Computed values

HSE06 hybrid DFT run on Mg₂Zn₄SeTe₅ (P3m1), Zn_Te[0] center (site 5 of 5), 36-atom cell finished: theoretical maximum bandgap in the neighbourhood of the Fermi energy = 0.804 eV, theoretical occupied-unoccupied gap = 0.000 eV, maximum local spin moment = 0.206 μ_B
r2SCAN+rVV10+SOC run on Nb₂WS₆ (C2/m), 2D slab, 2 layers finished: work function Φ = 5.74 eV